| compound | symmetry | system | theory | mean radial displacement of the defect's first coordination shell (positive outward) [Å] | largest displacement magnitude among host-lattice atoms [Å] |
|---|---|---|---|---|---|
| Al$_3$GaIn$_4$P$_8$ | Pm, monoclinic | neutral V$_\text{In}$ defect (site 4 of 4), 32-atom cell | r2SCAN meta-GGA | -0.205 | 0.240 |